First-principles data

antipolar orthorhombic HfO2 (space group 61, Pbca) with Y occupying 12.5% of cation sites and compensating vacancies on 3.12% of O sites, dopant layers filling adjacent cation planes in turn along the polar phase's c axis, fully relaxed Hf28Y4O62 supercell
functional: r2SCAN+rVV10
smallest pseudocubic lattice constant: 5.042 Å
middle pseudocubic lattice parameter: 5.100 Å
longest pseudocubic lattice parameter: 5.220 Å

antipolar orthorhombic (Pbca) Hf0.5Zr0.5O2, clamped to the polar phase's (011) plane at -3% biaxial strain, in its own lowest orientation, one quasi-random Hf16Zr16O64 cell
functional: DFT (LDA)
remark: not checked against measurements
smallest pseudocubic lattice constant: 4.985 Å
middle pseudocubic lattice parameter: 5.006 Å
longest pseudocubic lattice parameter: 5.042 Å

nonpolar orthorhombic Pbcn polymorph of ZrO2 in which Y occupies 6.25% of the metal positions and Cl occupies 3.12% of the anion positions, fully relaxed, single Zr30Y2O62Cl2 SQS
functional: DFT-PBEsol
remark: not checked against measurements
smallest pseudocubic lattice constant: 5.044 Å
middle pseudocubic lattice parameter: 5.235 Å
longest pseudocubic lattice parameter: 5.685 Å

antipolar orthorhombic (Pbca) HfO2 doped with 6.25 cat.% Gd, charge-compensated by oxygen vacancies on 1.56% of the O sites, -3% biaxial strain relative to the polar phase's (111) plane, lowest-energy orientation for this phase, one Hf30Gd2O63 SQS cell
functional: r2SCAN+rVV10
remark: not checked against measurements
smallest pseudocubic lattice constant: 4.978 Å
middle pseudocubic lattice parameter: 5.024 Å
longest pseudocubic lattice parameter: 5.170 Å

Sn-substituted Pca2₁ HfO2, 6.25% of cation sites, -2% biaxial strain relative to the polar phase's (111) plane, lowest-energy orientation for this phase, one Hf30Sn2O64 SQS cell
functional: DFT (r2SCAN)
remark: not checked against measurements
smallest pseudocubic lattice constant: 4.999 Å
middle pseudocubic lattice parameter: 5.018 Å
longest pseudocubic lattice parameter: 5.205 Å

polar orthorhombic (Pca21) Hf0.5Zr0.5O2 with Sr on 6.25% of the cation sites and compensating vacancies on 3.12% of the O sites, -2% biaxial strain relative to the polar phase's (001) plane, lowest-energy orientation for this phase, one Hf15Zr15Sr2O62 SQS cell
functional: DFT (LDA)
remark: not checked against measurements
smallest pseudocubic lattice constant: 4.902 Å
middle pseudocubic lattice parameter: 5.115 Å
longest pseudocubic lattice parameter: 5.245 Å

Mg/Mo co-doped tetragonal HfO2 (P42/nmc) with 6.25% Mg and 6.25% Mo on the cation sites, fully relaxed, single Hf28Mg2Mo2O64 SQS
functional: hybrid DFT (HSE06)
remark: not checked against measurements; the tetragonal cell is distorted, and is tetragonal only on average
smallest pseudocubic lattice constant: 5.066 Å
middle pseudocubic lattice parameter: 5.075 Å
longest pseudocubic lattice parameter: 5.186 Å

antipolar orthorhombic HfO2 (Pbca) with 3.12% N substitution on the anion sublattice and 1.56% compensating vacancies on the O sublattice, Hf32O61N2 supercell in its lowest-energy orientation, clamped to the -2% biaxially strained (001) plane of the polar phase
functional: DFT (r2SCAN)
remark: not checked against measurements
smallest pseudocubic lattice constant: 4.931 Å
middle pseudocubic lattice parameter: 5.138 Å
longest pseudocubic lattice parameter: 5.242 Å

polar orthorhombic (Pca21) HfO2 with Lu on 6.25% of the cation sites and compensating vacancies on 1.56% of the O sites, 0% biaxial strain relative to the polar phase's (111) plane, lowest-energy orientation for this phase, one Hf30Lu2O63 SQS cell
functional: DFT (r2SCAN)
remark: not checked against measurements
smallest pseudocubic lattice constant: 5.041 Å
middle pseudocubic lattice parameter: 5.090 Å
longest pseudocubic lattice parameter: 5.250 Å

monoclinic (P21/c) HfO2 with Ba on 3.12% of the cation sites and Mo on 3.12% of the cation sites, stress-free, one quasi-random Hf30BaMoO64 cell
functional: DFT (r2SCAN)
remark: not checked against measurements
smallest pseudocubic lattice constant: 5.139 Å
middle pseudocubic lattice parameter: 5.205 Å
longest pseudocubic lattice parameter: 5.295 Å

Sr/Nb co-doped tetragonal ZrO2 (P42/nmc) with 6.25% Sr and 12.5% Nb on the cation sites, fully relaxed, single Zr26Nb4Sr2O64 SQS
functional: DFT-PBEsol
remark: not checked against measurements; the tetragonal cell is distorted, and is tetragonal only on average
smallest pseudocubic lattice constant: 5.089 Å
middle pseudocubic lattice parameter: 5.111 Å
longest pseudocubic lattice parameter: 5.294 Å

m-phase Hf0.5Zr0.5O2 (P21/c) containing magnesium at 3.12% and tantalum at 6.25% of all cations, fully relaxed, single Zr15Hf14Ta2MgO64 SQS
functional: DFT-PBEsol
remark: not checked against measurements
smallest pseudocubic lattice constant: 5.098 Å
middle pseudocubic lattice parameter: 5.180 Å
longest pseudocubic lattice parameter: 5.275 Å